- YCd4O(BO3)3 (Cm, monoclinic): DFT-r2SCAN Raman shift Δν̃ of the most intense peak 208 1/cm, percentage of the total Raman spectral area in the strongest line 8, Raman efficiency (strongest line) 12 ×10⁻⁹ per cm per sr, total Raman efficiency S_tot 150 ×10⁻⁹ per cm per sr, orientationally averaged clamped-ion permittivity 3.57